Computed values

Task: estimate the PBEsol result for ordered Mg₀.₅Cd₀.₅HOF (space group Pm).
Answer: effective mass of electrons 0.43 m_0

Task: estimate the r2SCAN result for ordered SrTa₀.₅Nb₀.₅F₇ (space group Pm) (-1.5% (001) biaxial strain) (remark: without LO-TO splitting).
Answer: maximum zone-center phonon frequency (no LO-TO splitting) 665 cm-1